{"formula": "PdCaSeO6", "sg": "P312", "case": "neutral oxygen monovacancy (V_{O}), 27-atom cell", "xc": "HSE06 hybrid DFT", "average nearest-neighbor outward relaxation at the defect site [angstrom]": 0.042, "max. displacement of host atoms [angstrom]": 0.328}